Calculated properties

According to HISS, CaGe2S3 (P-3m1) has a volume of 21.1 Å³ per atom.

According to rVV10+SOC, La3Y3Pd8 (R3) has a density of states within about 0.4 eV of the Fermi level of 0.569 states/eV per atom.

At the r²SCAN+D3(BJ) level, Sn2PtS3Se3 (P3m1) (-1% uniaxial strain along [1-100]) shows a calculated smallest direct gap of 1.439 eV.

At the hybrid DFT (HSE06) level, Au4AlGa3Te8 (P1) shows a calculated band gap of 1.43 eV.

At the DFT (r2SCAN) level, powellite (calcium molybdate) shows a mean electron mass of 2.72 electron masses.

At the DFT-PBEsol level, AuAg4CuSn4 (Pm) (at 4 GPa) shows a longest distance from Sn to its first shell of neighbours of 3.216 Å and a change in volume of -4.311 %.

According to MACE-MPA-0 (machine-learned potential), Ti3TaTl2C2 (P3m1) (at 6 GPa) has a volume of 15.2 Å³ per atom.

At the DFT (r2SCAN) level, InAl3BAs5 (Cm) shows a mean electron mass of 0.39 electron masses.